Q: What does AM05 give for Au2CoSnS4 [I-42m]?
A: The calculated band gap is 0.00 eV.